We ran r2SCAN+SOC on monoclinic As2TeSe2 (C2/m) (remark: The undoped crystal's own electrons and holes change the coefficient by 10 μV/K or more up to 10¹⁸ per cm³ at 600 K and up to 10¹⁹ at 900 K, and the second set's often at heavier doping and lower temperature too. Those values, of which some even have their sign reversed, hang on the gap, and on giving electrons and holes the same relaxation time. r2SCAN usually makes a gap too narrow. HSE06 gives these bands a gap of 0.91 eV) and found that its thermoelectric power of the undoped crystal along its lowest-resistivity direction at 300 K is -922 μV/K and its thermopower S at 300 K (undoped, direction of third-highest electrical conductivity) is 970 μV/K.
We ran r2SCAN+SOC on orthorhombic Pb2O3 (Cmcm) (remark: The undoped crystal's own electrons and holes change the coefficient by 10 μV/K or more up to 10¹⁸ per cm³ at 900 K, and the second set's often at heavier doping and lower temperature too. Those values hang on the gap, and on giving electrons and holes the same relaxation time. r2SCAN usually makes a gap too narrow. HSE06 gives these bands a gap of 1.86 eV) and found that its Seebeck coefficient along a at zero doping and T = 600 K is -483 μV/K and its undoped thermopower at 600 K with ∇T along b is -942 μV/K.